DFT results

radium strontium bromide (Ra2SrBr6) [#189] by PET-MAD-S 1.6 (machine-learned potential) → volume 34.2 Å³/atom
scandium hafnium niobium phosphide (Sc3HfNb2P6) [#12] by PET-OMAD-S (machine-learned potential) (remark: without LO-TO splitting) → highest zone-center phonon frequency 385 cm-1
CSc3Si [#221] by MACE-MPA-0 (machine-learned potential) → bulk modulus 107 GPa
Ti3AuN [Pm-3m], +3% biaxial strain in the (001) plane by LDA (remark: doubtful) → energy relative to the unstrained cell 27.43 meV/atom, mean in-plane stress, positive in tension 10.63 GPa
O6Ra2SZn [#225] by HSE06 → elastic constant C11 -398.2 GPa, elastic constant C12 394.1 GPa, elastic constant C44 100.6 GPa
Ti3Pt2CoAl3 [P-62m] by LDA → volume 14.5 Å³/atom
O8Si2TiZr [#71] by PBEsol → lowest optical phonon at the zone centre (negative if imaginary) 35.89 cm⁻¹, mean lattice thermal conductivity at 300 K 7.928 W/(m K), mean lattice thermal conductivity at 300 K with a single isotope of each element 7.975 W/(m K)
intermetallic SrHg2Al2 [#139] by MACE-MPA-0 (machine-learned potential) → formation energy -0.28 eV/atom
magnesium mercury sulfide (Mg2Hg5S7) [#160], shear strain of +1.5% between the [0001] and [1-100] directions by PET-OMAD-S (machine-learned potential) → energy relative to the unstrained cell 0.220 meV/atom, shear stress 0.195 GPa
intermetallic Cd5Ag [#187] by PET-OMAD-S (machine-learned potential) → lowest optical phonon at the zone centre (negative if imaginary) 28.09 cm⁻¹
cesium sodium lutetium fluoride (Cs2NaLuF6) [#225] by DD-RSH-CAM → computed band gap 13.06 eV
copper manganese indium sulfide (CuMn2InS4) [#121], at the lattice parameters of CuMn2InSe4 by PBEsol → computed band gap 0.77 eV
intermetallic NbNi2 [#139] by HSEsol → density of states within about 0.2 eV of the Fermi level 0.331 states/eV per atom, mean Fermi velocity 5.717 10⁵ m/s
manganese cadmium silicide (Mn2CdSi) [#123] by optPBE-vdW → lowest optical phonon at the zone centre (negative if imaginary) 98.30 cm⁻¹
diphosphorus trisulfide [#62] by rVV10 → formation energy -0.13 eV/atom; vs observed: P2S3 (phase not stated): formation enthalpy -19.2 kcal/mol (relative to white phosphorus)
antipolar orthorhombic zirconium oxide by PBEsol → lowest optical phonon at the zone centre (negative if imaginary) 99.52 cm⁻¹, mean electronic relative permittivity 5.562, long-wavelength refractive index (mean over directions) 2.358; vs observed: ZrO2 (phase not stated): electronic permittivity 4.8 (refractive index squared), refractive index 2.13